First-principles data

Task: estimate the PBEsol result for cubic O4SiTi (F-43m) (starting from the I-4 structure).
Answer: static dielectric constant κ 5
In experiments on Ti0.5Si0.5O2 (alloy), the static permittivity is 23 (sol-gel film calcined at 600 C, 0.5 kHz to 13 MHz, approximate).